Calculated properties

compound & case & method & remark & thermodynamic threshold energy at 0 K [eV] \\
\hline
the gas-phase dissociative electron attachment e⁻ + Y(vinyl)Cl2 → Y(vinyl)Cl + Cl⁻ & - & PBE0-D3(BJ)//ωB97X-D3(BJ) & not checked against measurements & 1.78 \\
gas-phase dissociative electron attachment e⁻ + ZnHPh → ZnPh⁻ + H & - & ωB97M-V//ωB97X-D3(BJ) & not checked against measurements & 2.22 \\
the gas-phase dissociative electron attachment e⁻ + Si(NMe2)2(OMe) → Si(NMe2)(OMe) + NMe2⁻ & - & r2SCAN-D4//ωB97X-D3(BJ) & not checked against measurements & 1.51 \\
the gas-phase ion-pair formation e⁻ + Fe(CO)3(OH2) → Fe(CO)2(OH2)⁻ (as loosely held pieces) + CO⁺ + e⁻ & - & PBE0-D3(BJ)//ωB97X-D3(BJ) & not checked against measurements; a ground state's spin is unsure & 14.80 \\
CI + F⁻ channel of DEA to gaseous CFI & - & B2GP-PLYP-D3(BJ)//ωB97X-D3(BJ) & not checked against measurements & 1.49 \\
dissociative electron capture by Rh(OH)₃ in the gas phase giving Rh(OH)₂ + OH⁻ & - & CCSD(T)//ωB97X-D3(BJ) & not checked against measurements; some of this molecule's thresholds have a large triples correction & 1.12 \\
ZnF + Cl⁻ channel of DEA to gaseous ZnFCl & - & CCSD(T)//ωB97X-D3(BJ) & not checked against measurements & 0.92 \\
gas-phase DI channel e⁻ + RuOCl → 2e⁻ + RuCl⁺ + O & - & B2GP-PLYP-D3(BJ)//ωB97X-D3(BJ) & not checked against measurements; a ground state's spin is unsure & 13.05 \\
gas-phase DI channel e⁻ + ZrH₂Cl₂ → 2e⁻ + ZrH₂Cl⁺ + Cl & - & CCSD(T)//ωB97X-D3(BJ) & not checked against measurements & 12.71 \\
neutral loss of NH₃ on electron ionization of gaseous BCl₂(NH₃) (products: BCl₂⁺ + NH₃ + 2 e⁻) & - & PBE0-D3(BJ)//ωB97X-D3(BJ) & not checked against measurements & 8.61 \\
the gas-phase dissociative ionization e⁻ + InH2I → InH2 + I⁺ + 2 e⁻ & - & PBE0-D3(BJ)//ωB97X-D3(BJ) & not checked against measurements & 13.42 \\
F-loss channel forming AsH⁻ in DEA to gaseous AsHF & - & B2GP-PLYP-D3(BJ)//ωB97X-D3(BJ) & not checked against measurements & 3.22 \\
the gas-phase ion-pair formation e⁻ + tBuCHO → tBu⁺ + HCO⁻ + e⁻ & parent molecule: 2,2-dimethylpropanal & r2SCAN-D4//ωB97X-D3(BJ) & not checked against measurements & 9.63 \\
the gas-phase ion-pair formation e⁻ + GeH(NH2) → Ge(NH2)⁺ + H⁻ + e⁻ & - & PBE0-D3(BJ)//ωB97X-D3(BJ) & not checked against measurements & 9.13 \\
the gas-phase dissociative ionization e⁻ + NbO(NH2) → NbO⁺ + NH2 + 2 e⁻ & - & r2SCAN-D4//ωB97X-D3(BJ) & not checked against measurements & 11.02 \\
V(CF₃)Cl₂ + Cl⁻ channel of DEA to gaseous V(CF₃)Cl₃ & - & r2SCAN-D4//ωB97X-D3(BJ) & not checked against measurements & 0.12 \\